Calculated properties

| compound | space group | functional | result |
|---|---|---|---|
| PdTeI | P42/mmc, tetragonal | r2SCAN+rVV10 | width of the clear window above the lowest plasmon 0.00 eV; width of the hyperbolic range of photon energy 1.01 eV; chroma C* 2; lightness L* 77; redness a* 1; yellowness b* 2 |
| KGaAs | P-6m2 | r2SCAN meta-GGA | width of the clear window above the lowest plasmon 0.25 eV; width of the hyperbolic range of photon energy 0.24 eV; chroma C* 12; lightness L* 55; redness a* -3; yellowness b* -12 |
| calcium gold nitride Ca2AuN | Cmcm, orthorhombic | r2SCAN+rVV10 | width of the clear window above the lowest plasmon 0.00 eV; width of the hyperbolic range of photon energy 0.66 eV; chroma C* 0.00; lightness L* 73; redness a* 0.00; yellowness b* 0.00 |
| strontium antimonide SrSb4 | Im-3m, cubic | r2SCAN+rVV10 | width of the clear window above the lowest plasmon 0.00 eV; width of the hyperbolic range of photon energy 0.00 eV; chroma C* 1; lightness L* 94; redness a* 0.00; yellowness b* 1 |
| NaLi2Ni2N2 | Cmmm | r2SCAN+rVV10 | width of the clear window above the lowest plasmon 0.36 eV; width of the hyperbolic range of photon energy 2.78 eV; chroma C* 1; lightness L* 73; redness a* -1; yellowness b* 0.00 |
| Ca2InS3 | I4/mmm | r2SCAN+rVV10 | width of the clear window above the lowest plasmon 0.95 eV; width of the hyperbolic range of photon energy 1.32 eV; chroma C* 16; lightness L* 44; redness a* -3; yellowness b* -15 |
| Sc4CI5 | C2/m | r2SCAN meta-GGA | width of the clear window above the lowest plasmon 0.00 eV; width of the hyperbolic range of photon energy 0.26 eV; chroma C* 3; lightness L* 50; redness a* 0.00; yellowness b* -3 |
| sodium silver antimonide NaAgSb | F-43m, cubic | r2SCAN meta-GGA | width of the clear window above the lowest plasmon 0.00 eV; width of the hyperbolic range of photon energy 0.00 eV; chroma C* 55; lightness L* 64; redness a* 32; yellowness b* 44 |
| Ag2IrBr6 | P-31m | r2SCAN meta-GGA | width of the clear window above the lowest plasmon 0.00 eV; width of the hyperbolic range of photon energy 0.00 eV; chroma C* 4; lightness L* 46; redness a* -4; yellowness b* 0.00 |
| lithium nickel antimonide Li2NiSb | F-43m, cubic | r2SCAN meta-GGA | width of the clear window above the lowest plasmon 0.00 eV; width of the hyperbolic range of photon energy 0.00 eV; chroma C* 40; lightness L* 45; redness a* 28; yellowness b* -28 |
| TiSBr | Pmmn | r2SCAN meta-GGA | width of the clear window above the lowest plasmon 0.00 eV; width of the hyperbolic range of photon energy 1.31 eV; chroma C* 7; lightness L* 62; redness a* -6; yellowness b* 4 |
| Li-Au-Zn compound LiAuZn2 | Fm-3m, cubic | r2SCAN meta-GGA | width of the clear window above the lowest plasmon 0.00 eV; width of the hyperbolic range of photon energy 0.00 eV; chroma C* 24; lightness L* 92; redness a* -3; yellowness b* 24 |
| CaAgI | P-3m1 | r2SCAN+rVV10 | width of the clear window above the lowest plasmon 0.00 eV; width of the hyperbolic range of photon energy 0.52 eV; chroma C* 31; lightness L* 59; redness a* 11; yellowness b* 29 |
| Na-Mg-Au compound NaMg2Au | Fm-3m, cubic | r2SCAN meta-GGA | width of the clear window above the lowest plasmon 0.00 eV; width of the hyperbolic range of photon energy 0.00 eV; chroma C* 42; lightness L* 76; redness a* 41; yellowness b* -10 |
| dysprosium sulfide Dy5S7 | C2/m, monoclinic | r2SCAN meta-GGA | width of the clear window above the lowest plasmon 0.23 eV; width of the hyperbolic range of photon energy 0.61 eV; chroma C* 9; lightness L* 46; redness a* 0.00; yellowness b* -9 |
| potassium silver chloride K2Ag2Cl | P4/mmm, tetragonal | r2SCAN meta-GGA | width of the clear window above the lowest plasmon 0.64 eV; width of the hyperbolic range of photon energy 1.95 eV; chroma C* 15; lightness L* 83; redness a* 2; yellowness b* 15 |
| sodium calcium silver oxide NaCa3Ag2O6 | Cm, monoclinic | r2SCAN+rVV10 | width of the clear window above the lowest plasmon 0.00 eV; width of the hyperbolic range of photon energy 1.74 eV; chroma C* 16; lightness L* 56; redness a* 5; yellowness b* 16 |
| Dy4TiS6 | C2/m | r2SCAN meta-GGA | width of the clear window above the lowest plasmon 0.00 eV; width of the hyperbolic range of photon energy 0.00 eV; chroma C* 39; lightness L* 54; redness a* 23; yellowness b* 31 |
| sodium bismuth telluride Na4Bi2Te | I4/mmm, tetragonal | r2SCAN meta-GGA | width of the clear window above the lowest plasmon 0.11 eV; width of the hyperbolic range of photon energy 2.41 eV; redness a* -8; least plasma energy over polarisations 0.25 eV; plasmonic quality −ε1/ε2 at 633 nm 2.28; reflectance at 633 nm 67 % |
| potassium copper selenide KCu8Se8 | P-3m1, trigonal | r2SCAN+rVV10 | width of the clear window above the lowest plasmon 0.00 eV; width of the hyperbolic range of photon energy 0.00 eV; chroma C* 10; lightness L* 53; redness a* 3; yellowness b* 9 |
| half-Heusler MgCuBi | - | r2SCAN+rVV10 | width of the clear window above the lowest plasmon 0.00 eV; width of the hyperbolic range of photon energy 0.00 eV; chroma C* 12; lightness L* 75; redness a* 0.00; yellowness b* -12 |
| Cs-K-Au compound CsKAu | C2/m, monoclinic | r2SCAN meta-GGA | width of the clear window above the lowest plasmon 0.00 eV; width of the hyperbolic range of photon energy 0.00 eV; chroma C* 5; lightness L* 41; redness a* 4; yellowness b* -3 |
| CaYS2 | R-3m | r2SCAN meta-GGA | width of the clear window above the lowest plasmon 1.74 eV; width of the hyperbolic range of photon energy 0.00 eV; chroma C* 63; lightness L* 54; redness a* 41; yellowness b* 47 |
| ZnB2N2 | R-3m, rhombohedral | r2SCAN+rVV10 | width of the clear window above the lowest plasmon 0.61 eV; width of the hyperbolic range of photon energy 1.18 eV; chroma C* 21; lightness L* 48; redness a* -6; yellowness b* -20 |